Simulation summary

formula, symmetry, functional, remark, result
K2WCl4F2, "C2/m, monoclinic", r²SCAN+U+rVV10, -, antiferromagnetic transition temperature 3.6 K; T_ord (mean field) 12 K; Weiss constant θ -12 K; spin-wave bandwidth 3.2 meV; maximum magnon propagation speed 3.2 km s⁻¹
CuGe12Si16P3, "P1, triclinic", r2SCAN, -, nearest-neighbour Ge–P distance 2.35 angstrom; nearest-neighbour Ge–Si distance 2.37 angstrom
intermetallic CaMg4Ir, "Pmma, orthorhombic", r2SCAN, -, small-sphere absorption in water over the 400–700 nm range 25 μm²/μm³; small-sphere absorption in water over the 700–1350 nm range 4.5 μm²/μm³
La3Pd2Au4, C2/m, r2SCAN, "metallic, and in good metals electrons carry most of the heat", K/G 5.74; longitudinal sound velocity 2.93 km s⁻¹; transverse acoustic velocity 1.10 km s⁻¹; mean sound velocity vm 1.25 km s⁻¹; ΘD 129 K; κ_min 0.34 W/mK
Mn2ZnN, C2/m, r2SCAN, -, ΔHf -0.4 eV/atom
LaCu2AlSn, P4/nmm, r2SCAN, -, density of states at the Fermi energy including spin-orbit interaction 0.40 per eV per atom
intermetallic MgTaPt6, "P4/mmm, tetragonal", r2SCAN, -, volume 15 Å³ per atom
AgSn(SO4)2, "R-3, rhombohedral", r2SCAN, -, K/G 2.30; longitudinal sound velocity 3.96 km s⁻¹; transverse acoustic velocity 2.07 km s⁻¹; mean sound velocity vm 2.32 km s⁻¹; ΘD 297 K; κ_min 0.83 W/mK